Relaxed structures from a DFT study of a Si vacancy near the interface of SiO2 on 4H-SiC(1-100)

They can include metastable forms and reference structures, such as a clean host or a free molecule. Learned potentials proposed many of the starting structures, and made any amorphous part.

A periodic cell (C80H4O69Si111, charge +1, net moment 1 μB), relaxed in r2SCAN:
264
Lattice="12.3112 0 0 0 10.0772 0 -0.1149 0.7693 25.09" pbc="T T T"
Si 7.599 5.169 0.195
Si 4.506 5.292 0.177
C 7.741 7.08 0.221
C 1.479 7.21 0.244
C 4.593 7.205 0.162
H 3.069 10.068 0.201
Si 1.458 5.318 0.304
Si 10.721 5.15 0.357
C 10.723 7.045 0.382
Si 12.265 2.668 1.15
Si 2.986 2.821 1.135
C 6.054 4.585 1.072
Si 3.052 7.791 1.132
Si 6.139 7.772 1.075
C 9.123 4.544 1.154
C 12.279 4.553 1.172
C 3.006 4.707 1.181
Si 9.196 7.759 1.212
Si 12.268 7.775 1.185
C 3.05 9.668 1.225
C 6.137 9.667 1.217
C 9.169 9.656 1.205
C 12.218 9.654 1.193
Si 6.031 2.724 1.256
Si 9.146 2.707 1.281
Si 1.484 0.218 2.035
C 1.493 2.108 2.021
Si 7.647 0.182 2.117
Si 10.713 0.191 2.102
Si 4.577 0.267 2.089
C 10.72 2.087 2.085
C 7.575 2.079 2.169
C 4.476 2.212 2.205
Si 6.067 5.159 2.893
Si 9.167 5.198 2.93
Si 12.27 5.218 2.944
Si 3.019 5.26 2.939
C 6.136 7.083 2.881
C 12.289 7.119 2.947
C 3.065 7.161 2.926
C 9.203 7.099 2.965
C 4.186 2.884 3.59
Si 1.51 2.737 3.788
Si 10.756 2.708 3.839
C 4.512 4.42 3.775
C 1.492 4.618 3.835
C 7.615 4.559 3.838
C 10.721 4.592 3.824
Si 7.663 7.703 3.83
Si 10.755 7.73 3.846
Si 1.522 7.768 3.828
Si 4.616 7.752 3.795
C 1.525 9.664 3.821
C 4.636 9.682 3.843
Si 7.679 2.681 3.92
C 7.694 9.615 3.872
C 10.752 9.619 3.859
C 3.163 2.19 4.559
Si -0.011 0.189 4.724
Si 3.085 0.247 4.676
C -0.012 2.086 4.709
Si 9.24 0.164 4.758
C 9.229 2.06 4.754
Si 6.179 10.194 4.753
Si 4.583 5.159 5.549
Si 1.511 5.233 5.61
Si 7.68 5.215 5.602
Si 10.752 5.222 5.604
C 1.525 7.126 5.604
C 4.617 7.083 5.555
C 7.689 7.101 5.603
C 10.763 7.111 5.615
Si 3.095 2.725 6.401
C 6.138 4.549 6.434
Si -0.003 2.707 6.48
Si 6.213 2.671 6.461
Si 9.26 2.698 6.52
C -0.027 4.595 6.498
C 3.062 4.598 6.488
C 9.224 4.584 6.492
Si -0.013 7.741 6.508
Si 3.075 7.737 6.468
Si 6.15 7.705 6.473
Si 9.233 7.729 6.506
C -0.008 9.629 6.495
C 3.073 9.645 6.453
C 6.162 9.617 6.505
C 9.242 9.615 6.518
C 1.553 2.077 7.309
C 4.641 2.063 7.259
C 7.716 2.053 7.365
C 10.793 2.08 7.406
Si 4.605 10.246 7.353
Si 7.714 10.238 7.398
Si 1.535 10.26 7.365
Si 10.783 10.257 7.409
Si 6.139 5.198 8.232
C 6.163 7.095 8.238
Si -0.03 5.222 8.285
Si 3.071 5.221 8.274
Si 9.232 5.219 8.275
C -0.019 7.115 8.289
C 3.081 7.118 8.257
C 9.233 7.109 8.276
Si 1.525 2.694 9.102
Si 4.63 2.698 9.056
Si 7.693 2.698 9.14
C 1.513 4.583 9.141
C 7.674 4.582 9.095
Si 4.639 7.721 9.139
C 1.526 9.627 9.145
C 4.62 9.607 9.114
Si 10.784 2.707 9.195
C 4.626 4.582 9.152
C 10.75 4.598 9.216
Si 1.534 7.74 9.152
Si 7.697 7.731 9.16
Si 10.753 7.74 9.195
C 7.704 9.616 9.156
C 10.78 9.629 9.181
C 3.09 2.039 9.886
C 6.133 2.06 9.949
C 9.225 2.069 10.026
Si 3.083 10.218 10.005
Si 6.15 10.252 9.998
C 0.023 2.092 10.094
Si 0.004 10.264 10.086
Si 9.243 10.262 10.06
Si 1.504 5.229 10.917
Si 7.665 5.226 10.851
C 1.539 7.12 10.926
C 4.684 7.104 10.921
C 7.699 7.122 10.939
Si 4.667 5.211 10.979
Si 10.74 5.251 11.028
C 10.731 7.143 11
Si 3.064 2.692 11.598
Si 6.086 2.668 11.712
C 3.055 4.58 11.736
Si 9.234 2.679 11.803
C 9.14 4.554 11.777
Si 3.129 7.69 11.773
Si -0.008 7.758 11.814
Si 6.191 7.792 11.834
C 3.095 9.562 11.787
C 6.157 9.666 11.761
C 9.242 9.685 11.844
Si 0.014 2.749 11.92
C 6.223 4.54 11.852
C -0.022 4.644 11.927
Si 9.194 7.808 11.887
C 0.002 9.62 11.879
C 1.638 2.041 12.633
C 4.536 2.08 12.583
C 7.624 2.108 12.629
C 10.764 2.081 12.711
Si 1.589 10.213 12.687
Si 4.611 10.268 12.653
Si 7.667 10.32 12.678
Si 10.784 10.285 12.797
O 8.709 4.938 13.146
O 3.303 6.918 13.225
O -0.046 7.099 13.313
Si 7.166 4.443 13.529
Si 3.01 5.326 13.451
O 6.394 7.485 13.459
O 8.984 7.553 13.515
Si 0.1 5.5 13.623
H 10.704 2.476 13.736
O 2.143 2.519 13.93
O 7.318 2.827 13.879
Si 3.786 2.766 14.122
H 4.643 9.811 14.057
O 1.584 5.236 14.194
O 1.738 9.706 14.214
O 7.62 9.711 14.19
O 4.03 4.393 14.314
Si 7.663 8.081 14.345
O 10.834 9.823 14.365
O 11.392 5.084 14.8
O 6.659 5.12 14.867
O 4.211 2.069 15.487
O 2.793 7.733 15.742
Si 1.763 8.993 15.666
O 7.649 7.808 15.937
Si 11.19 9.409 15.9
O 0.237 8.515 15.958
Si 11.334 4.684 16.37
Si 6.111 5.161 16.388
O 11.019 3.097 16.455
O 5.073 6.407 16.451
O 9.95 8.679 16.601
O 2.281 10.1 16.743
O 11.522 0.616 16.803
Si 3.986 7.523 16.837
Si 4.199 2.835 16.919
O 5.489 3.781 16.956
O 2.954 3.856 17.082
O 0.451 4.934 17.133
O 10.12 5.458 17.085
O 4.621 9.023 17.099
Si 8.503 8.356 17.246
O 7.418 5.276 17.28
Si 11.697 2.036 17.475
O 0.934 2.428 17.723
Si 3.584 10.15 17.721
Si 1.534 3.931 17.834
O 4.172 1.571 17.936
Si 8.8 5.542 18.02
O 7.767 9.645 17.959
O 3.251 7.099 18.224
O 8.678 7.151 18.353
O 11.023 2.144 18.934
O 8.895 4.379 19.166
O 3.171 9.596 19.19
O 1.811 4.346 19.371
Si 8.006 10.217 19.494
Si 3.318 8.018 19.561
O 9.578 9.799 19.622
O 7.883 1.8 19.784
O 4.794 7.782 20.169
Si 8.556 3.259 20.322
O 11.67 8.161 20.361
Si 11.273 2.167 20.535
O 2.066 7.615 20.476
O 6.999 9.329 20.468
Si 10.655 9.386 20.748
Si 1.2 4.344 20.866
O 0.199 3.084 21.013
O 11.523 0.649 21.058
O 9.899 2.799 21.11
O 0.378 5.738 21.066
Si 0.592 7.347 21.073
Si 6.094 8.089 21.071
O 6.914 6.695 21.26
O 7.776 4.192 21.446
O 2.429 4.15 21.946
O 9.653 9.001 21.956
Si 7.782 5.658 22.168
O 9.218 6.444 22.374
O 5.486 8.389 22.539
O 0.6 7.899 22.584
Si 9.354 7.915 23.077
O 2.914 8.984 23.124
Si 2.729 4.518 23.488
Si 1.381 8.81 23.641
Si 4.453 8.949 23.618
O 7.289 5.474 23.725
O 0.729 10.319 23.683
O 4.08 5.432 23.76
O 4.915 10.519 23.789
O 7.579 0.935 23.904
O 10.441 0.901 23.912
O 1.442 5.434 23.904
O 7.984 8.271 23.93
H 10.643 5.492 24.041
O 10.633 8.146 24.059
Si 6.112 1.134 24.616
Si 11.946 1.053 24.56
Si 9.017 1.215 24.628
O 2.847 3.279 24.584
O 12.178 2.674 24.763
O 5.84 2.725 24.889
O 8.987 2.833 24.879

A periodic cell (C80H4O69Si111, charge +1, net moment 1 μB), relaxed in r2SCAN:
264
Lattice="12.3112 0 0 0 10.0772 0 -0.1149 0.7693 25.09" pbc="T T T"
C 4.621 7.19 0.141
Si 7.633 5.158 0.161
Si 4.533 5.275 0.152
C 7.793 7.064 0.168
C 1.491 7.187 0.225
H 3.046 10.021 0.167
Si 10.751 5.13 0.329
Si 1.479 5.302 0.287
C 10.747 7.026 0.344
C 6.09 4.584 1.036
Si 6.127 2.705 1.108
Si 12.295 2.652 1.146
Si 3 2.788 1.064
C 9.16 4.54 1.118
Si 3.06 7.76 1.119
Si 6.169 7.779 1.054
C 6.184 9.653 1.147
Si 9.192 2.693 1.216
C -0.005 4.541 1.16
C 3.034 4.678 1.16
Si 9.223 7.78 1.207
Si 12.292 7.775 1.18
C 3.046 9.619 1.19
C 12.24 9.645 1.184
C 9.204 9.658 1.172
C 4.544 2.036 1.747
Si 1.508 0.195 2.036
Si 4.594 0.2 2.01
C 1.532 2.09 2.015
Si 7.669 0.193 2.089
Si 10.734 0.193 2.095
C 7.64 2.089 2.062
C 10.749 2.086 2.067
C 6.165 7.124 2.844
Si 3.033 5.241 2.922
Si 6.136 5.209 2.853
Si 9.193 5.214 2.905
Si 12.284 5.207 2.936
C 3.058 7.144 2.908
C 9.219 7.109 2.936
C 12.287 7.104 2.932
Si 1.517 2.725 3.789
Si 7.671 2.723 3.813
Si 10.751 2.71 3.827
C 1.512 4.604 3.83
C 7.659 4.602 3.794
C 10.735 4.596 3.81
C 4.596 4.779 3.799
Si 1.517 7.747 3.821
Si 7.674 7.737 3.816
Si 10.757 7.739 3.84
Si 4.609 7.753 3.783
C 1.505 9.629 3.813
C 7.683 9.617 3.84
C 4.606 9.667 3.799
C 10.745 9.625 3.85
Si -0.021 0.187 4.724
Si 3.05 0.177 4.706
Si 6.139 0.179 4.721
Si 9.211 0.185 4.737
C 9.22 2.083 4.717
C 12.286 2.084 4.707
C 2.876 2.021 4.805
C 6.308 2.019 4.811
Si 1.511 5.227 5.614
Si 4.594 5.218 5.604
Si 7.665 5.227 5.588
Si 10.742 5.227 5.597
C 1.516 7.121 5.604
C 4.604 7.131 5.573
C 7.674 7.118 5.589
C 10.751 7.118 5.608
Si -0.027 2.709 6.487
Si 3.053 2.721 6.498
Si 6.126 2.72 6.494
Si 9.214 2.708 6.497
C 3.056 4.602 6.503
C 6.127 4.599 6.477
C 9.208 4.597 6.483
C 12.274 4.598 6.496
Si -0.026 7.745 6.506
Si 3.061 7.739 6.491
Si 6.14 7.742 6.485
Si 9.212 7.746 6.496
C -0.024 9.633 6.498
C 3.054 9.623 6.486
C 6.136 9.623 6.49
C 9.217 9.635 6.505
C 4.593 2.078 7.343
C 1.496 2.082 7.377
C 7.678 2.082 7.378
C 10.756 2.09 7.4
Si 1.512 10.263 7.384
Si 4.593 10.257 7.365
Si 7.675 10.264 7.383
Si 10.756 10.268 7.403
Si 3.056 5.226 8.296
Si 6.127 5.228 8.251
Si 9.211 5.231 8.27
Si 12.266 5.228 8.287
C -0.034 7.121 8.29
C 3.065 7.118 8.276
C 6.148 7.117 8.253
C 9.214 7.123 8.271
Si 1.489 2.701 9.147
Si 4.596 2.706 9.1
Si 7.67 2.711 9.145
C 7.661 4.597 9.11
C 4.6 9.618 9.132
Si 10.757 2.716 9.195
C 1.492 4.59 9.158
C 4.611 4.595 9.178
C 10.731 4.606 9.215
Si 1.516 7.745 9.163
Si 4.624 7.734 9.154
Si 7.68 7.75 9.162
Si 10.734 7.75 9.191
C 1.505 9.631 9.162
C 7.684 9.635 9.154
C 10.76 9.639 9.181
C 3.055 2.048 9.929
C 6.114 2.072 9.975
C 9.204 2.08 10.037
Si 3.062 10.228 10.023
Si 6.133 10.264 10.009
C -0.014 2.099 10.122
Si -0.02 10.271 10.096
Si 9.221 10.274 10.06
Si 1.486 5.238 10.929
Si 7.65 5.239 10.859
C 1.52 7.128 10.94
C 4.666 7.115 10.939
C 7.684 7.135 10.945
Si 4.649 5.222 10.997
Si 10.723 5.259 11.027
C 10.714 7.151 10.999
Si 3.038 2.702 11.628
Si 6.067 2.679 11.729
Si 9.217 2.687 11.809
C 3.035 4.59 11.757
C 9.122 4.563 11.79
Si 3.111 7.699 11.789
Si -0.028 7.765 11.82
Si 6.176 7.802 11.844
C 3.076 9.57 11.805
C 6.141 9.677 11.775
C 9.224 9.694 11.848
Si -0.014 2.757 11.941
C 6.21 4.551 11.871
C -0.043 4.65 11.934
Si 9.178 7.817 11.887
C -0.018 9.627 11.89
C 4.518 2.09 12.606
C 1.615 2.048 12.665
C 7.606 2.115 12.65
C 10.737 2.085 12.733
Si 1.568 10.22 12.704
Si 4.593 10.276 12.669
Si 7.653 10.324 12.691
Si 10.764 10.289 12.806
O 8.702 4.942 13.161
O 3.281 6.927 13.242
O 12.241 7.106 13.321
Si 7.155 4.454 13.54
Si 2.988 5.336 13.468
O 6.384 7.487 13.469
O 8.975 7.557 13.517
Si 0.077 5.508 13.624
H 10.67 2.475 13.759
O 7.319 2.836 13.894
O 2.123 2.519 13.963
Si 3.768 2.774 14.144
H 4.627 9.816 14.072
O 1.558 5.244 14.205
O 1.719 9.711 14.231
O 7.612 9.711 14.203
O 4.006 4.402 14.336
Si 7.656 8.08 14.35
O 10.82 9.82 14.373
O 11.361 5.083 14.789
O 6.648 5.119 14.883
O 4.209 2.071 15.501
O 2.787 7.737 15.75
Si 1.753 8.994 15.678
O 7.644 7.796 15.94
Si 11.181 9.402 15.904
O 0.229 8.511 15.97
O 11 3.093 16.444
Si 11.313 4.681 16.356
Si 6.101 5.163 16.403
O 5.069 6.412 16.462
O 9.947 8.664 16.604
O 11.504 0.61 16.809
Si 3.981 7.528 16.842
O 2.27 10.098 16.76
Si 4.19 2.838 16.931
O 5.479 3.784 16.976
O 2.945 3.861 17.073
O 0.435 4.935 17.107
O 10.106 5.456 17.078
O 4.614 9.029 17.108
Si 8.499 8.344 17.246
O 7.406 5.274 17.297
Si 11.685 2.037 17.464
O 0.924 2.43 17.699
Si 3.575 10.152 17.734
Si 1.518 3.935 17.808
O 4.156 1.576 17.951
Si 8.795 5.537 18.023
O 7.765 9.636 17.953
O 3.245 7.101 18.228
O 8.675 7.146 18.36
O 11.021 2.158 18.927
O 8.905 4.369 19.162
O 3.171 9.594 19.204
O 1.785 4.36 19.343
Si 8.014 10.21 19.483
Si 3.327 8.015 19.565
O 9.59 9.803 19.604
O 7.885 1.789 19.768
O 4.811 7.78 20.156
Si 8.56 3.242 20.309
O 11.697 8.17 20.322
Si 11.278 2.17 20.526
O 2.089 7.601 20.493
O 7.019 9.32 20.467
Si 10.68 9.388 20.716
Si 1.188 4.359 20.84
O 11.543 0.65 21.035
O 0.195 3.095 21.008
O 9.898 2.782 21.107
O 0.363 5.749 21.051
Si 0.601 7.352 21.059
Si 6.115 8.073 21.053
O 6.941 6.68 21.224
O 7.772 4.169 21.428
O 2.434 4.182 21.897
O 9.689 8.979 21.927
Si 7.796 5.637 22.135
O 9.242 6.416 22.334
O 5.519 8.345 22.532
O 0.589 7.918 22.569
Si 9.378 7.884 23.027
O 2.943 8.952 23.103
Si 2.728 4.532 23.443
Si 1.409 8.798 23.625
Si 4.483 8.932 23.597
O 4.094 5.417 23.735
O 7.313 5.469 23.692
O 0.785 10.316 23.682
O 4.965 10.501 23.735
O 7.66 0.879 23.845
O 10.503 0.863 23.879
O 1.455 5.463 23.869
O 8.017 8.247 23.901
H 10.695 5.489 24.007
O 10.628 8.139 24.05
Si 6.185 1.118 24.535
O 2.792 3.278 24.509
Si 11.991 1.044 24.55
Si 9.079 1.204 24.583
O 6.021 2.737 24.71
O -0.102 2.664 24.756
O 9.085 2.824 24.806

A periodic cell (C80H4O69Si111, charge -1, net moment 1 μB), relaxed in r2SCAN:
264
Lattice="12.3112 0 0 0 10.0772 0 -0.1149 0.7693 25.09" pbc="T T T"
Si 7.625 5.169 0.189
Si 4.53 5.277 0.171
C 7.767 7.071 0.199
C 1.489 7.19 0.232
C 4.609 7.195 0.151
H 3.044 10.033 0.181
Si 1.481 5.302 0.305
Si 10.751 5.144 0.351
C 10.747 7.036 0.37
C 6.081 4.583 1.041
Si 6.095 2.7 1.132
Si 3.021 2.783 1.102
C 9.156 4.54 1.125
Si 3.057 7.764 1.133
Si 6.169 7.777 1.054
Si 9.184 2.694 1.226
Si 12.295 2.652 1.159
C 12.303 4.538 1.167
C 3.03 4.681 1.166
Si 9.218 7.76 1.196
Si 12.285 7.764 1.183
C 3.042 9.622 1.2
C 12.236 9.641 1.193
C 6.173 9.656 1.157
C 9.197 9.654 1.182
C 4.536 2.047 1.802
Si 1.507 0.197 2.042
Si 4.589 0.223 2.025
C 1.523 2.088 2.022
Si 7.663 0.19 2.092
Si 10.727 0.188 2.098
C 7.635 2.087 2.067
C 10.743 2.083 2.072
C 6.165 7.119 2.844
Si 3.064 5.229 2.942
Si 6.097 5.197 2.875
Si 9.184 5.211 2.914
Si 12.291 5.201 2.945
C 3.05 7.141 2.909
C 9.218 7.105 2.944
C 12.289 7.101 2.939
Si 1.538 2.714 3.8
Si 7.659 2.716 3.817
Si 10.75 2.705 3.833
C 1.515 4.599 3.834
C 7.651 4.596 3.798
C 10.733 4.592 3.814
C 4.591 4.722 3.796
Si 1.522 7.746 3.816
Si 4.61 7.738 3.778
Si 7.67 7.729 3.803
Si 10.755 7.732 3.833
C 1.505 9.628 3.819
C 4.606 9.646 3.805
C 7.681 9.61 3.844
C 10.743 9.621 3.855
Si -0.018 0.189 4.717
Si 3.06 0.19 4.694
Si 6.135 0.168 4.713
Si 9.207 0.182 4.731
C 9.217 2.08 4.719
C 12.283 2.085 4.707
C 2.912 2.022 4.782
C 6.309 1.998 4.817
Si 1.516 5.221 5.608
Si 4.591 5.202 5.559
Si 7.658 5.22 5.581
Si 10.742 5.222 5.593
C 1.518 7.118 5.607
C 4.603 7.122 5.582
C 7.671 7.113 5.589
C 10.751 7.115 5.61
Si -0.025 2.704 6.48
Si 3.057 2.71 6.467
Si 6.125 2.711 6.484
Si 9.211 2.702 6.493
C 3.057 4.596 6.5
C 6.123 4.591 6.473
C 9.207 4.593 6.484
C 12.274 4.595 6.498
Si -0.023 7.742 6.497
Si 3.068 7.738 6.481
Si 6.134 7.735 6.476
Si 9.209 7.741 6.486
C -0.024 9.631 6.499
C 3.053 9.621 6.485
C 6.136 9.615 6.494
C 9.216 9.631 6.507
C 4.592 2.073 7.342
C 1.499 2.081 7.377
C 7.677 2.079 7.382
C 10.756 2.087 7.402
Si 1.516 10.264 7.371
Si 4.593 10.254 7.353
Si 7.673 10.261 7.374
Si 10.756 10.266 7.393
Si 6.124 5.221 8.236
Si 3.058 5.22 8.279
Si 9.21 5.225 8.262
Si 12.267 5.223 8.279
C -0.034 7.117 8.29
C 3.065 7.113 8.277
C 6.148 7.11 8.255
C 9.213 7.119 8.271
Si 1.489 2.696 9.135
Si 4.595 2.7 9.087
Si 7.671 2.706 9.137
C 7.659 4.593 9.108
Si 4.624 7.729 9.145
C 4.6 9.613 9.131
Si 10.755 2.711 9.189
C 1.492 4.587 9.157
C 4.611 4.59 9.177
C 10.73 4.604 9.215
Si 1.518 7.741 9.154
Si 7.678 7.745 9.155
Si 10.734 7.747 9.182
C 1.504 9.628 9.161
C 7.684 9.63 9.154
C 10.759 9.636 9.18
C 3.054 2.045 9.926
C 6.113 2.067 9.973
C 9.204 2.078 10.039
Si 3.063 10.224 10.011
Si 6.132 10.26 10
C -0.014 2.096 10.122
Si -0.02 10.269 10.086
Si 9.22 10.271 10.051
Si 1.486 5.234 10.919
Si 7.651 5.233 10.851
C 1.521 7.125 10.939
C 4.666 7.111 10.939
C 7.684 7.131 10.947
Si 4.65 5.217 10.984
Si 10.721 5.256 11.02
C 10.715 7.149 10.999
Si 3.038 2.697 11.619
Si 6.07 2.673 11.721
Si 9.214 2.684 11.806
C 3.035 4.585 11.754
C 9.124 4.561 11.785
Si 3.112 7.694 11.781
Si -0.027 7.762 11.813
Si 6.176 7.798 11.837
C 3.076 9.566 11.803
C 6.141 9.672 11.773
C 9.223 9.691 11.847
Si -0.014 2.752 11.934
C 6.209 4.547 11.868
C -0.043 4.648 11.933
Si 9.179 7.814 11.881
C -0.018 9.625 11.889
C 4.518 2.087 12.602
C 7.607 2.114 12.643
C 1.613 2.047 12.659
C 10.738 2.086 12.732
Si 1.569 10.22 12.691
Si 4.593 10.273 12.66
Si 7.651 10.326 12.681
Si 10.764 10.289 12.796
O 8.7 4.942 13.16
O 3.278 6.924 13.241
O 12.243 7.106 13.32
Si 7.156 4.446 13.528
Si 2.987 5.331 13.457
O 6.385 7.491 13.471
O 8.978 7.56 13.519
Si 0.081 5.505 13.614
H 10.671 2.473 13.758
O 7.311 2.834 13.899
O 2.124 2.515 13.964
Si 3.767 2.771 14.131
H 4.626 9.818 14.066
O 1.559 5.242 14.204
O 1.715 9.72 14.228
O 7.613 9.717 14.2
O 4.002 4.4 14.336
Si 7.658 8.087 14.342
O 10.821 9.823 14.372
O 11.372 5.09 14.796
O 6.649 5.12 14.874
O 4.205 2.076 15.499
O 2.79 7.746 15.746
Si 1.755 9.002 15.669
O 7.65 7.809 15.938
Si 11.184 9.41 15.899
O 0.233 8.519 15.975
Si 11.321 4.688 16.36
Si 6.105 5.167 16.389
O 11.006 3.101 16.453
O 5.075 6.42 16.456
O 9.954 8.674 16.612
O 11.511 0.62 16.804
Si 3.987 7.536 16.834
O 2.274 10.103 16.756
Si 4.19 2.846 16.923
O 5.478 3.794 16.972
O 2.946 3.867 17.082
O 0.438 4.939 17.123
O 10.112 5.462 17.083
O 4.621 9.038 17.096
Si 8.502 8.353 17.247
O 7.411 5.277 17.287
Si 11.689 2.042 17.47
O 0.929 2.434 17.706
Si 3.581 10.157 17.728
Si 1.523 3.94 17.825
O 4.16 1.583 17.945
Si 8.795 5.539 18.023
O 7.771 9.643 17.962
O 3.254 7.109 18.219
O 8.675 7.149 18.356
O 11.026 2.157 18.931
O 8.901 4.367 19.155
O 3.181 9.598 19.197
O 1.797 4.357 19.357
Si 8.019 10.21 19.501
Si 3.338 8.018 19.563
O 9.595 9.806 19.613
O 7.888 1.795 19.778
O 4.825 7.784 20.136
Si 8.558 3.254 20.323
O 11.702 8.178 20.324
Si 11.28 2.173 20.534
O 2.09 7.602 20.472
O 7.016 9.323 20.471
Si 10.678 9.386 20.738
Si 1.198 4.365 20.861
O 11.543 0.654 21.038
O 0.198 3.1 21.002
O 0.368 5.756 21.042
O 9.902 2.793 21.106
Si 0.608 7.361 21.067
Si 6.111 8.074 21.073
O 6.934 6.681 21.231
O 7.777 4.188 21.429
O 2.433 4.186 21.916
O 9.683 8.978 21.933
Si 7.804 5.656 22.16
O 9.248 6.433 22.323
O 5.483 8.349 22.526
O 0.612 7.929 22.562
Si 9.382 7.893 23.063
O 2.937 8.973 23.109
Si 2.725 4.536 23.476
Si 1.407 8.804 23.65
Si 4.473 8.939 23.624
O 4.09 5.425 23.74
O 7.324 5.477 23.706
O 0.77 10.318 23.682
O 4.974 10.504 23.735
O 7.657 0.879 23.852
O 10.495 0.863 23.884
O 1.447 5.469 23.874
O 8.003 8.233 23.889
H 10.688 5.5 24.028
O 10.658 8.124 24.038
O 2.786 3.282 24.526
Si 11.981 1.041 24.569
Si 6.184 1.126 24.558
Si 9.073 1.2 24.603
O 6.035 2.743 24.717
O -0.111 2.662 24.762
O 9.086 2.822 24.812
